Calculated properties

crystal & space group & system & method & remark & result \\
\hline
gaseous SbCl3(NHMe2)⁻ & - & doublet, anion of: trichloro(dimethylamine)antimony & ωB97X-D3(BJ) & - & highest Hirshfeld atomic spin density on any Cl atom 0.06; Hirshfeld spin population on the dimethylamine ligand 0.04 \\
In-Ga-Zn oxide (amorphous, 2:1:2 metal atomic ratio) & - & H atom (neighbours Zn at 1.64 Å (which has 3 O), Zn at 1.80 Å (3 O); nearest O at 2.85 and 2.92 Å) at an O vacancy holding one H (charge 0; as H on metal; the missing O was bonded to 1 In and 3 Zn; nearest metals Zn at 1.8 Å, Zn at 2.3 Å, Zn at 2.3 Å, In at 3.1 Å and Zn at 3.6 Å) & DFT (r2SCAN) & a learned potential made the glass; this form is never the stable one in HSE06 & s-orbital spin population in the atom's PAW sphere 0.018 electrons \\
pristine anatase TiO$_{2}$(101) & - & surface Ti atom (bonded to 5 O; 4.5 Å below the adsorbate-free surface's top heavy atom) beside reacted XeF2 (split into Xe (with no bond to the surface) and 2 × F (on Ti)), areal coverage of 0.86 per square nanometer & HSE06 ΔSCF on r²SCAN+rVV10 geometries & its lab check passed, but had no case like this; other products may be lower; less sure for a transition metal in a compound & Ti 2p3/2 binding energy shift relative to the substrate peak -0.18 eV \\
Σ59 (553)[1-10] symmetric tilt grain boundary in rock-salt TiN & - & - & RPBE & not checked against measurements & interfacial work of separation 2.65 J m⁻² \\
reaction Co(iPr-dad)2* → Co(iPr-dad)* + iPr-dad* on Si-terminated CoSi2(111) precovered with 6.1 H per nm² & - & 1.49 nm² cell, iPr-dad: 1,4-diisopropyl-1,4-diazabutadiene & harmonic transition-state theory on optB88-vdW//rev-vdW-DF2 & the same calculation in rev-vdW-DF2 missed its lab check on clean surfaces' barriers; a structure isn't fully relaxed; may be too fast, as any rise to the separated fragments isn't counted & log10 of the forward rate coefficient in s⁻¹ at 200 °C 0.5; log10 of the forward rate coefficient in s⁻¹ at 300 °C 2.5; log10 of the forward rate coefficient in s⁻¹ at 400 °C 4.0 \\
In-Ga-Zn oxide (amorphous, 1:3:2 metal atomic ratio) & - & O atom (neighbours Ga at 1.80 Å (which has 4 O), Zn at 1.94 Å (4 O), Zn at 1.98 Å (4 O)), quenched structure 8, no defects, broadening of 1 eV, energy axis shifted so the ZnO peak matches experiment & r²SCAN with half a core hole & such values missed their lab check; a learned potential made the glass & leading-edge position of the O K-edge XAS at σ$_{abs}$ = 0.25 Mb 532.26 eV; E$_{centroid}$ (O K-edge XAS, 528–548 eV) 538.86 eV; photon energy of the 1st of 2 absorption maxima at the oxygen K edge 537.9 eV; O K-edge absorption peak energy (2nd of 2 peaks) 543.1 eV \\
zircon-type ZrSiO$_{4}$ & - & substitutional N on the O site paired with substitutional P on the Si site, charge +1, spin 1/2, about Cs symmetry, nucleus: Zr with 7 O at 2.09 to 2.30 Å and 1 N at 2.26 Å, 2.26 Å from the atom with the most spin & hybrid DFT (HSE06) & the isotropic part is numerically unsure by about 3 MHz; the isotropic part lacks core polarization & ⁹¹Zr Fermi contact term A$_{iso}$ 12.0 MHz \\
H/Si(100)-(2×1) at 1 ML coverage (one H on each dimerized Si) & - & band of the symmetric stretch of H bonded to two B (the higher in wavenumber of 2 such; one mode per cell) at the reacting site after the step Si-H* + B2H6 → Si-B2H5* + H2, 1.2 nm² surface cell & r²SCAN+rVV10 & not checked against measurements; the product may have lower forms & out-of-plane IR intensity per cell 0.0 km/mol \\
bare Ni(111) & - & ordered monolayer of the alkyne C12H5F17 (R-C≡CH → RCC* + ½ H2, R = 1H,1H,2H,2H-perfluorodecyl), 2.4 molecules per nm², 1 per cell & r²SCAN+rVV10 on rev-vdW-DF2 geometries & not checked against measurements & monolayer formation energy per molecule from the uncoated substrate and the vapor (negative values favorable) -2.79 eV; bare-surface work function Φ$_{0}$ 5.01 eV \\
Au_Si + H near the Si$_{4}$O$_{5}$N$_{2}$/Si(001) interface & - & 3.4 Å deep in Si, measured from interface 1 & HISS & one site in one model; not checked against measurements & +1/0 CTL with respect to the VBM of Si 0.13 eV; 0/-1 CTL with respect to the VBM of Si 0.89 eV \\
gas-phase dissociation MoCl5(thf)⁻ → MoCl4(thf) + Cl⁻ & - & thf: tetrahydrofuran & ωB97M-V//ωB97X-D3(BJ) & not checked against measurements; far from the other functionals & dissociation energy (T = 0 K) 2.09 eV \\
N vacancy decorated with 2 H atoms in the interfacial region of Si$_{3}$N$_{4}$ on the polar faces of Al$_{0.25}$Ga$_{0.75}$N & - & interface 1, a-Si$_{3}$N$_{4}$ on the metal face of Al$_{0.25}$Ga$_{0.75}$N(0001), 1.2 Å into the Si$_{3}$N$_{4}$ & hybrid DFT (HSE06) & one site in one model; a metastable level; the defect moves or rebonds away from this site; this method missed its lab check & ε(+3/+2) − E$_{VBM}$, Al$_{0.25}$Ga$_{0.75}$N 2.08 eV \\
interstitial O near the interface of amorphous ZrO2 on amorphous Al2O3 & - & 4.3 Å into the amorphous ZrO2 from interface 1, bonded to 1 O + 2 Zr at charge +2, bonded to 3 Zr at charge -2 & hybrid DFT (HSE06) & one site in one model; a metastable level; its depth differs with its charge; this method missed its lab check & (-1/-2) charge transition level above the a-Al$_{2}$O$_{3}$ VBM 1.57 eV; E$_{CBM}$(a-Al$_{2}$O$_{3}$) − ε(-1/-2) 3.86 eV \\
amorphous indium gallium oxide with an atomic In:Ga ratio of 1:1 & - & O atom (bonded to 3 In and 1 Ga; 2.43 Å from the defect) at interstitial H (charge +1; as a hydroxyl; nearest metals In at 2.4 Å, Ga at 2.4 Å, Ga at 2.5 Å, In at 2.6 Å and In at 3.8 Å) & HSE06 on r²SCAN geometries & such values missed their lab check; a learned potential made the glass & ¹⁷O NMR quadrupolar coupling parameter C_Q 3.43 MHz \\
TiB$_{2}$ & P6/mmm & Ir diffusing interstitially & PBEsol on r²SCAN geometries & not checked against measurements & migration barrier within the (001) plane 1.72 eV; upper bound on the migration barrier for three-dimensional diffusion 2.84 eV; ΔE (true interstitial − most stable form, on a host atom's site) 1.30 eV; activation energy for migration as a true interstitial, with no stop on a host atom's site 0.43 eV \\
NiCl$_{2}$(10$\bar{1}$4) surface with one added formula unit of NiCl$_{2}$ & - & reaction Ni(THF)* + THF(g) → Ni(THF)2* at the added Ni atom (originally bonded to 4 Cl), 1.44 nm² supercell & r²SCAN+rVV10 & not checked against measurements & reaction energy of the ligand uptake step -1.21 eV \\
In-Ga-Zn oxide (amorphous, 1:2:1 metal atomic ratio) & - & O atom (bonded to 2 In and 2 Zn; 3.45 Å from the defect) at interstitial H (charge -1; as H on metal; nearest metals In at 1.7 Å, Ga at 2.5 Å, Ga at 3.1 Å, Ga at 3.1 Å and In at 3.2 Å) & DFT (r2SCAN) & not checked against measurements; a learned potential made the glass; usually not the lowest form at this charge; without the cell's charged background, about 0.2 eV higher per unit of positive charge; with the core hole its sign may differ & initial-state O 1s core-level binding energy shift relative to the O average in the defect-free film 0.31 eV; initial-state ΔBE(O 1s) vs. the same atom without the defect -0.05 eV \\
the reaction Rh(C2H4)2(Cp)* → Rh(C2H4)(Cp)* + C2H4* on Rh(111) precovered with 12.7 H per nm² & - & 1.57 nm² cell & RPBE//rev-vdW-DF2 & only an estimate, as no saddle converged & transition-state destabilisation relative to the clean surface, both energies referenced to the gas (positive = less stable) -0.20 eV \\
amorphous indium gallium oxide with an atomic In:Ga ratio of 1:5 & - & O atom (bonded to 3 Ga at 1.83 to 2.01 Å), quenched sample no. 3, free of defects & r²SCAN with semicore states & such values missed their lab check; a learned potential made the glass & ¹⁷O NMR quadrupolar coupling parameter C_Q 5.23 MHz \\
(0001) face of hexagonal-phase La$_{2}$O$_{3}$ after hydroxylation, with OH at an areal density of 10.0 nm⁻² & - & C atom (in C2H3O2; bonded to 3 H and C) of the adsorbed product of the step OH* + AcOH → OAc* + H2O, areal coverage of 0.83 per square nanometer & r²SCAN ΔSCF on r²SCAN+rVV10 geometries & its lab check passed, but had no case like this; one of several forms of this termination; the surface is metastable, as it has a lower form; the product may have lower forms; a little less sure, as it converged slowly & C 1s binding energy (referenced to the vacuum level of the adsorbate-free surface, calibrated to one measured line) 289.76 eV \\
gaseous Si(vinyl)3 & - & name: trivinylsilicon & binary-encounter-Bethe (BEB) theory on G0W0 levels//ωB97X-D3(BJ) & not checked against measurements & total ionization cross section at an incident electron energy of 8 eV 0.230 Å²; total ionization cross section at an incident electron energy of 10 eV 0.629 Å²; total ionization cross section at an incident electron energy of 12 eV 1.73 Å²; total ionization cross section at an incident electron energy of 15 eV 4.09 Å²; total ionization cross section at an incident electron energy of 20 eV 8.45 Å²; total ionization cross section at an incident electron energy of 30 eV 14.6 Å² \\
CH$_{3}$CH$_{2}$I adsorbed on Ru(0001) precovered with 3.1 Me-amd per nm² & - & 1.59 nm² cell, Me-amd: N,N'-dimethylacetamidinate & rev-vdW-DF2 & this method missed its lab check on clean surfaces & ΔE$_{ads}$ (negative for stable adsorption) -0.60 eV \\
θ-TaN(0001), with a full layer of NH in the places of the next N & - & reaction N-TaCl4* + H → N-TaCl3* + HCl (ligand's removal by a hydrogen atom; following N-H* + TaCl5 → N-TaCl4* + HCl; the grafted Ta is bonded to one N of the surface), 0.89 nm² cell & r²SCAN+rVV10 & - & transition-state interatomic distance of the H–Cl bond made in the reaction 1.76 Å; R(Ta-Cl) in the transition-state geometry, bond broken 2.39 Å; minimum possible magnitude of the imaginary frequency at the saddle point 837 cm⁻¹ \\
GeS$_{2}$ (amorphous) & - & reaction S-S + H2 → S-H + H-S of one molecule with one S-S bond, at one 2.06 Å bond picked for a low transition state, for a low product and as typical, with the attacked S bonded to 1 S and 1 Ge, and the leaving S to 1 S and 1 Ge at an angle of 101° to the bond & r²SCAN+rVV10 & this method missed its lab check on reaction energies; a learned potential made the glass & reaction energy relative to the gas-phase molecule and the pristine glass (negative = exothermic) -1.18 eV \\
HCOOH(ads) → HCOO(ads) + H(ads) on Ir(111) with 1.9 nm⁻² of preadsorbed hexafluoroacetylacetonate & - & 1.61 nm² cell, hfac: hexafluoroacetylacetonate & harmonic transition-state theory on r²SCAN+rVV10//rev-vdW-DF2 & the same calculation in rev-vdW-DF2 missed its lab check on clean surfaces' barriers & log10 of the forward rate coefficient in s⁻¹ at 200 °C 8.8; log10 of the forward rate coefficient in s⁻¹ at 300 °C 9.5; log10 of the forward rate coefficient in s⁻¹ at 400 °C 10.0; log10 of the reverse rate constant in s⁻¹ at 300 °C, per site at unit coverages 3.4 \\
CaF$_{2}$ & Fm$\bar{3}$m & substitutional La on the Ca site, total magnetic moment 1 μB for q = 0 and 0 μB for q = -1, metastable configuration at q = -1 & DFT (r2SCAN) & one charge would lose its carrier to a band & mass-weighted structural difference ΔQ = (Σ m$_{i}$ ΔR_i²)^½ between charge states 0 and -1 2.01 amu^½ Å; maximum ionic displacement between the 0 and -1 charge states 0.11 Å \\
V$_{2}$AlC & P6$_{3}$/mmc & Be diffusing by the vacancy mechanism, occupying the Al lattice site, associated with a missing Al atom & DFT (r2SCAN) & - & m_Be, lowest-energy state 0 μB; relaxation volume in the lowest-energy state -4.9 Å³; minimum Be-V distance in the ground state 2.70 Å; minimum Be-Al distance in the ground state 2.83 Å \\
Ge(100)-(2×1), with one H on each dimer atom & - & band of the skeletal bend at N bonded to two C and Hf (mixed with the skeletal bend at Hf bonded to Ge and three N; the higher in wavenumber of 2 such; one mode per cell) at the reacting site after the step Ge-H* + Hf(NEtMe)4 → Ge-Hf(NEtMe)3* + HNEtMe, 1.3 nm² cell & r²SCAN+rVV10 & the product may have lower forms & wave number (harmonic) 429 cm⁻¹; harmonic freq. (deuterated, H → D) 379 cm⁻¹ \\
Pca2₁ ZrO$_{2}$ with 6.25% Ba on cation sites, compensated by vacancies on 3.12% of O sites & - & (001) film with ε$_{xx}$ = ε$_{yy}$ = 0% in the film plane, one Zr$_{30}$Ba$_{2}$O$_{62}$ SQS supercell, homogeneous reversal via space group Pbcm, O atoms traversing the cation planes & HSE06 on r²SCAN+rVV10 geometries & - & computed band gap (at the transition state) 4.89 eV \\
interstitial H near the interface of SiO2 on Si0.5Ge0.5(001) strained to Si & - & 5.4 Å into the amorphous SiO2 from interface 1, bonded to 1 O at charge +1, bonded to 1 Si at charge -1, Fermi level at the VBM of Si0.5Ge0.5, against H2 molecules & HISS & one site in one model; its depth differs with its charge; not checked against measurements & defect formation energy in charge state +1 1.21 eV; defect formation energy in charge state -1 2.45 eV \\
Pca2_1 ZrO$_{2}$ (011) slab in vacuum (8 cation layers) & - & polar axis c, with 1 × (O added as a peroxide) on each face per 38 Å² cell, faces named by its polarization as cut & PBEsol on r²SCAN+rVV10 geometries & not checked against measurements; the film left that phase as it relaxed, and what it became depends on the search; the bare film is only metastable & E$_{ads}$ per O bound as peroxide (vs. bare film + O$_{2}$, negative if favorable) -0.875 eV \\
HfZrO$_{4}$ & Pc & substitutional Ta on the Hf site paired with substitutional Y on the Hf site, polar orthorhombic phase, Hf and Zr in alternate (001) planes, charge 0, atom: Ta with 7 O at 1.89 to 2.22 Å, part of the defect & HSE06 ΔSCF on r²SCAN geometries & such values missed their lab check, which had only other elements; the frozen core may make Ta's shifts 10 to 20% too large & Ta 4f core-level binding energy shift relative to substitutional Ta on the Hf site in charge state +1 -0.22 eV \\